First-principles data

| crystal | symmetry | case | theory | remark | result | measured |
|---|---|---|---|---|---|---|
| anti-NiAs-type niobium(III) nitride | - | starting prototype: NiAs | r2SCAN meta-GGA | - | mean density of states in a window of roughly ±0.2 eV centred on EF 0.282 states/eV per atom; Fermi-surface average of vF 4.771 10⁵ m/s; ΔE relative to the WC-type structure 208.0 meV atom⁻¹ | - |
| FeSe | P63/mmc | on the lattice of MnSe | HSE06 hybrid DFT | - | largest atomic spin magnetic moment 3.515 Bohr magnetons | - |
| BaSrHf2O6 | No. 123 | uniaxial strain ε = -0.5% along [001] | CHGNet 0.3.0+D3(BJ) (machine-learned potential) | - | mean atomic volume 14 Å3/atom | - |
| Zn6SeS2Te3 | P31m | -0.8% biaxial strain in the (0001) plane | PET-OMat-S (machine-learned potential) | - | strain-induced change in total energy 1.106 meV atom⁻¹; mean in-plane stress (negative in compression) -0.885 GPa | - |
| ZnSiN2 (zinc silicon nitride) | No. 156 | [11-20], [1-100] shear strain component = +2.25% | PBE0@PBE | - | calculated minimum direct band gap 2.663 eV | - |
| Na2HCl | No. 166 | +2% isotropic strain within the (0001) plane | PBE+D2 | - | mean atomic volume 18 Å3/atom | - |
| Pb2SbTaO6 | Amm2 | - | PBE0@PBE | - | calculated minimum direct band gap 2.307 eV | - |
| 2H-carborundum | - | initial structure: wurtzite | GFN1-xTB (tight binding) | - | E − E(R3m) -631.8 meV atom⁻¹ | - |
| Mo2SSe3 | No. 44 | ε_biax = +2% in the (010) plane, all other strains zero | GFN1-xTB (tight binding) | doubtful: it relaxed to a cell whose proportions differ from the given one's by over 8% | conduction-band effective mass 0.89 mₑ | - |
| CoFe | R-3m | - | DFT (PBEsol) | - | net magnetization 1.9 μB/atom | CoFe (Pm-3m): saturation moment per atom 2.4 μB (nearly complete atomic order) |
| zinc-blende aluminium nitride | - | ε_biax = +2% in the (111) plane, all other strains zero | WC | - | conduction-band effective mass 0.36 mₑ | - |
| GeZrO4 | Pc | - | MACE-MPA-0 (machine-learned potential) | - | Voigt–Reuss–Hill shear modulus 71.71 GPa; aggregate Young's modulus Y (VRH) 188.2 GPa; ν (Hill average) 0.312; longitudinal sound speed in the polycrystalline material 6.779 km/s; transverse wave speed cT in a polycrystalline solid 3.544 km/s; Debye temperature from elastic constants 530.0 K | - |
| PtPdNi2Ge4 | No. 6 | -2.25% axial strain along [010] at fixed cross-section | DFT (PBEsol) | - | average nearest-neighbor distance 2.375 angstrom; smallest first-neighbour distance of platinum 2.483 angstrom; maximum first-shell bond length around platinum 2.905 angstrom | - |
| Ba3CdF8 | Pm-3m | - | PBE+D3 | - | E_f -3.6 eV/atom | - |
| AuBSi | P63/mmc | - | DFT (PBEsol) | - | mean atomic volume 14 Å3/atom | - |
| NiW2 | No. 225 | - | DFT (PBEsol) | - | mean density of states in a window of roughly ±0.2 eV centred on EF 1.218 states/eV per atom; Fermi-surface average of vF 3.639 10⁵ m/s | - |